Calculations on the RuO4 adsorption complex on clean Al(111) (adsorbed as the whole molecule, 0.91 per square nanometre) with r2SCAN+rVV10 (remark: at best metastable, as a reacted form is lower in r2SCAN+rVV10) yield a shortest bond from adsorbate O to surface Al of 1.74 Å and a largest change in Ru-O bond length on adsorption of 0.192 Å.